crystal  symmetry  case  method  remark  result
LiGe<sub>2</sub>  R-3m  -  DFT (PBEsol)  -  cell volume per atom 19.0 Å³/atom
GaSiGe<sub>2</sub>C<sub>3</sub>N  Pm  -  DFT (r2SCAN)  -  CBM effective mass 0.36 mₑ
Ni<sub>2</sub>CoTiGe<sub>2</sub>  P4mm  -  PET-OMat-S (machine-learned potential)  -  cell volume per atom 13.4 Å³/atom
Fe3Co4Mn3  P3m1  -  MACE-MPA-0 (machine-learned potential)  -  G<sub>VRH</sub> 82.23 GPa; isotropic Young's modulus in the Voigt–Reuss–Hill (VRH) scheme 208.0 GPa; second-order elastic constant C<sub>11</sub> 283.5 GPa; second-order elastic constant C<sub>12</sub> 120.1 GPa; second-order elastic constant C<sub>13</sub> 53.12 GPa; second-order elastic constant C<sub>33</sub> 307.8 GPa
cubic monocalcium silicate perovskite  -  P = 6 GPa  N12  -  m<sub>h</sub>* (harmonic average over directions) 0.908 mₑ
GaCo<sub>3</sub>  Fm-3m  -  LAK  -  magnetic moment per atom 1.33 μ_B/atom
Y5P  R-3m  -  SevenNet-l3i5 (machine-learned potential)  -  bulk modulus 43 GPa
Sr2NbN3  C2/c  +2% biaxial strain in the (001) plane, other dimensions held  hybrid DFT (HSE06)  -  average distance from each atom to its closest neighbor 2.154 Å; shortest Sr–X distance (X in the first shell) 2.615 Å; maximum first-shell Sr–neighbour separation r<sub>max</sub> 2.848 Å
Li<sub>2</sub>CsBr<sub>3</sub>  P-4m2  -  AM05  doubtful  m<sub>h</sub>* (harmonic average over directions) 1.832 mₑ
PtZn2Ge  P63/mmc  -1.5% biaxial strain in the (0001) plane  MGGAC  -  DOS near E<sub>F</sub> (about ±0.2 eV) 0.198 states/eV per atom
NaMoGa2F6  Fm-3m  -  MS1  -  formation energy from the elements -2.00 eV per atom
WSSe  -  sheet  Stillinger-Weber (force field)  -  average in-plane Young's modulus of the sheet 122.0 N/m
Pb<sub>5</sub>STe<sub>4</sub>  Imm2  -  MACE-MPA-0 (machine-learned potential)  -  frequency of the lowest Γ-point optical mode (negative values denote imaginary frequencies) 19.64 cm⁻¹
AlCu<sub>4</sub>Sc<sub>5</sub>  P4/mmm  +3% axial strain in the [100] direction  PET-OMat-S (machine-learned potential)  -  strain energy 2.895 meV per atom; uniaxial stress (+ tensile, − compressive) 1.762 GPa
ZnAlNO  Pmc21  -  DFT (r2SCAN)  -  m<sub>h</sub>* (harmonic average over directions) 0.984 mₑ
GaAl4As2Sb3  I-4m2  -0.5% biaxial strain in the (001) plane  hybrid DFT (HSE06)  -  cell volume per atom 26.5 Å³/atom